Simulation summary

r2SCAN+rVV10 predicts that orthorhombic ZnAg$_{3}$Ca$_{4}$ [Pmm2] has a shear modulus μ of 17 GPa and a Young's modulus (Y) of 45 GPa.
r²SCAN gives trigonal Nb$_{7}$LaO$_{19}$ [P321] a ρ$_{calc}$ of 5.33 g/cc, a signed distance to the hull of all other phases (positive above) of -2 meV per atom and an atomization energy per atom of 6.82 eV atom⁻¹.
HSE06 predicts that SiPN3 [P21] has a magnetic moment per atom of 0.00 μB per atom.
r²SCAN gives tetragonal PtPd$_{23}$Sr$_{8}$O$_{32}$ [I$\bar{4}$m2] a compression modulus of 174 GPa.
r²SCAN predicts that rhombohedral ScKO$_{2}$ [R$\bar{3}$m] has a shear modulus μ of 69 GPa and a Young's modulus (Y) of 172 GPa.
r²SCAN predicts that the tetragonal BiLu$_{2}$O$_{2}$ (102) surface [I4/mmm] has a work function φ of 3.65 eV.
r²SCAN gives triclinic Hf$_{7}$MoP$_{16}$O$_{56}$ [P1] a formation enthalpy of -2.80 eV atom⁻¹.
r²SCAN gives the sodalite-type Al$_{6}$Ca$_{4}$O$_{13}$ (100) surface a γ$_{surf}$ of 1.69 J/m².